First-principles data

[r2SCAN on HSE06 geometries] β-Si3N4, interstitial Fe atom (Fe_i), charge -2, spin 1, about Cs symmetry, nucleus: N with 3 Si at 1.75 to 1.79 Å, 2.45 Å from the atom with the most spin (remark: in a test radical the isotropic part was over 25% off the all-electron value): a_iso(¹⁴N) = 2.11 MHz, axial part b of the ¹⁴N hyperfine interaction (A∥ = a_iso + 2b) = 0.57 MHz
[HSE] wurtzite AlN, As incorporated on the N sublattice (AsN), charge +2, spin 1, about Cs symmetry, nucleus: N with 4 Al at 1.84 to 1.90 Å, 3.28 Å from the atom with the most spin, mean of 2 alike: a_iso(¹⁴N) = 2.29 MHz, axial part b of the ¹⁴N hyperfine interaction (A∥ = a_iso + 2b) = 1.49 MHz, ¹⁴N NQCC = -0.23 MHz, EFG asymmetry (V_xx − V_yy)/V_zz = 0.51, Voronoi spin population of the atom = 0.052 electrons, l = 0 projected spin population in the atom's PAW sphere = 0.002 electrons
[r2SCAN on HSE06 geometries] Si2N2O [Cmc21], F on O's site next to a vacancy of N, charge -1, spin 1/2, about C1 symmetry, nucleus: N with 3 Si at 1.69 to 1.82 Å, 1.82 Å from the atom with the most spin (remark: in a test radical the isotropic part was over 25% off the all-electron value): a_iso(¹⁴N) = 29.4 MHz, axial part b of the ¹⁴N hyperfine interaction (A∥ = a_iso + 2b) = 2.12 MHz